Calculations on an O atom (bonded to 1 In and 2 Ga; to 2 In and 2 Ga without the defect; 2.70 Å from the defect) at interstitial H (charge -1; as H on metal; nearest metals In at 1.9 Å, In at 2.1 Å, Ga at 3.1 Å, Ga at 3.1 Å and Zn at 3.4 Å) in low-density a-InGaZnO₄ (ρ = 5.24 g/cm³) with DFT-r2SCAN (remark: not checked against measurements; a learned potential made the glass; usually not the lowest form at this charge; without the cell's charged background, about 0.2 eV higher per unit of positive charge; with the core hole its sign may differ) yield an initial-state O 1s binding-energy shift (relative to its element's mean in the defect-free film) of -0.07 eV and an initial-state O 1s binding-energy shift (relative to the same atom without the defect) of -0.47 eV.